Calculated properties

[r²SCAN molecular dynamics] initially bare Mo(110), then modified (added H: 10.7 per nm²), recoil ejection of MoH from the surface, kick along the outward normal to the group MoH as a whole with ligands that it shared with its neighbours, which has 10 Mo-Mo, 2 Mo-H and 2 H-Mo bonds to the surface and whose Mo lies 1.06 Å below the highest atom, 0.84 nm² cell at 0 K, one trajectory after a recoil of 8.915 eV, the departing fragment being the kicked atoms with any ligands that hung on them, less any that have broken away: local magnetic moment of the ejected fragment (atomic spheres) at 132.98 fs = 4.45 μ_B, local magnetic moment of the ejected fragment (atomic spheres) at 170.59 fs = 4.52 μ_B, local magnetic moment of the ejected fragment (atomic spheres) at 207.7 fs = 4.55 μ_B
[r²SCAN molecular dynamics] amorphous HfO2 with 6.7 OH per nm², then modified (OH replaced by F: 3.3 per nm²), recoil ejection of HfF2 from the surface, kick along the outward normal to the group HfF2 as a whole with ligands that it shared with its neighbours, which has 4 Hf-O and 1 F-Hf bonds to the surface and whose Hf lies 1.91 Å below the highest atom, 1.19 nm² cell at 0 K, one trajectory after a recoil of 13.9 eV, the departing fragment being the kicked atoms with any ligands that hung on them, less any that have broken away (remark: may be off, as the trajectory didn't conserve energy well; a learned potential made the glass): local magnetic moment of the ejected fragment (atomic spheres) at 263.28 fs = 0.00 μ_B
[r²SCAN molecular dynamics] rearranged form of bare β-Ga2O3(010), then modified (O replaced by 2 Cl: 0.7 per nm²), recoil ejection of GaCl from the surface, one trajectory at a recoil energy of 10.31 eV, collective outward-normal kick to GaCl including bridging ligands, 3 Ga-O and 1 Cl-Ga surface bonds, Ga 0.93 Å below the highest atom, 1.37 nm² cell, 0 K, departing species defined as the kicked atoms and any ligands hanging on them, excluding any that split off: local magnetic moment of the ejected fragment (atomic spheres) at 13.49 fs = 0.00 μ_B, local magnetic moment of the ejected fragment (atomic spheres) at 26.52 fs = 0.00 μ_B, local magnetic moment of the ejected fragment (atomic spheres) at 42.05 fs = 0.00 μ_B, local magnetic moment of the ejected fragment (atomic spheres) at 62.44 fs = 0.00 μ_B, local magnetic moment of the ejected fragment (atomic spheres) at 85.98 fs = 0.00 μ_B, local magnetic moment of the ejected fragment (atomic spheres) at 112.21 fs = 0.00 μ_B
[r²SCAN molecular dynamics] initially clean W(110) with 1.2 O atoms added per nm², recoil ejection of WO from the surface, single trajectory, E_recoil = 11.56 eV, whole-group kick of WO (shared ligands counted) outward along the normal, 10 W-W + 2 O-W anchoring bonds, W depth 1.16 Å below the highest atom, 0.85 nm² cell at 0 K, departing fragment = kicked atoms + attached ligands − anything broken off: local magnetic moment of the ejected fragment (atomic spheres) at 192.46 fs = 4.33 μ_B, local magnetic moment of the ejected fragment (atomic spheres) at 267.45 fs = 4.49 μ_B, local magnetic moment of the ejected fragment (atomic spheres) at 366.45 fs = 4.52 μ_B